compound, symmetry, functional, remark, energy relative to the P4/nmm phase [meV per atom]
BaZrN2, I-42d, LDA, doubtful: it includes the strain energy of another functional's geometry, 103.6
hexagonal LuSeF, P-6m2, GGA-PBEsol, -, 14.71
cubic WAl, Fd-3m, optB88-vdW, doubtful: it includes the strain energy of another functional's geometry, 81.03
LaSF, R-3m, AM05, -, 116.1
tetragonal TiAg₂, I4/mmm, PBEsol+SOC, doubtful: it includes the strain energy of another functional's geometry, 59.62
hexagonal indium bismuthide (InBi), P6₃mc, HSE, doubtful: it includes the strain energy of another functional's geometry, -26.87